Calculated properties

Crystal  Space group  Theory  DOS(EF) [per eV per atom]
Zr5Mn4Fe  P4/mmm  r2SCAN  0.95
rhombohedral MgGaGe  R-3m, No. 166  r2SCAN  0.24
L12 Ti3Al  -  r2SCAN  0.95
tetragonal Li2NiPdCd2In2  P-4m2, No. 115  r2SCAN  0.32
La2MgAg  P4/mmm  r2SCAN  0.88
orthorhombic Ca2Ni2In  Cmmm, No. 65  r2SCAN  0.64
rhombohedral Mn2As3  R-3c, No. 167  r2SCAN  0.35
monoclinic BaCu3As2  C2/m, No. 12  r2SCAN  0.33
rhombohedral Na2TlHgCl6  R3, No. 146  r²SCAN+rVV10  0.31
USe2Br  Cmcm  r²SCAN+rVV10  0.36
BaIrAuBi2  P21/m  r²SCAN+rVV10  0.47
orthorhombic Cu8ZnAl4  Pmm2, No. 25  r2SCAN  0.23
tetragonal SrAu3Si  I4mm, No. 107  r2SCAN  0.36
orthorhombic LaScNi2Si4  Amm2, No. 38  r2SCAN  0.36
Sc2HfTaC4  P2/m  r2SCAN  0.31
tetragonal Ag4Te  I4/m, No. 87  r2SCAN  0.14